Simulation summary

Ta2CSeTe (No. 156); DFT (LDA); average DOS within approximately ±0.4 eV of the Fermi level 0.224 states/eV per atom
GaAuSr4 (No. 123); PET-OMat-S (machine-learned potential); volume 37.3 Å³/atom
Hf6Al2N (Fm-3m); DFT-HSE06; calculated bandgap energy 0.00 eV
NbTi2B4 (100) (No. 71), 7.6-Å-thick slab; DFT-HSE06; calculated bandgap energy 0.00 eV
PtRh2Ru (100) (No. 139), 5.7-Å-thick slab; HISS+SOC; calculated bandgap energy 0.00 eV
W2Ru3Ir3 (P-6m2), Hf substituting for W (site 1 of 2), 1 in 6; rMS-RPBEl; average DOS within approximately ±0.4 eV of the Fermi level 0.702 states/eV per atom
PtNiO3 (No. 148); SevenNet-l3i5 (machine-learned potential) (remark: not the ground state); volume 11.0 Å³/atom
Sc2SnO2 (I4/mmm), (100) surface, 5.3 Å film; DFT-HSE06 (remark: doubtful: it includes the strain energy of another functional's geometry); surface formation energy 1.00 J/m2
PtMoHf2 (No. 123), neutral platinum vacancy, 32-atom cell, chemical potentials of the pure elements; DFT-PBEsol; E_f 3.06 eV
Al3ZnCo2 (No. 123); HSEsol; average DOS within approximately ±0.2 eV of the Fermi level 0.213 states/eV per atom; near-E_F spin polarization 4.24 %; max. atomic spin moment m_s 1.005 μB
Ga3In3AsSb5 (No. 8); DFT-r2SCAN; average DOS within approximately ±0.4 eV of the Fermi level 0.053 states/eV per atom
Hf2SnS3Se3 (P3m1), neutral S vacancy (site 2 of 3), 63-atom cell; r2SCAN+rVV10; calculated largest energy gap near the Fermi level 0.573 eV; calculated E_LUMO − E_HOMO 0.573 eV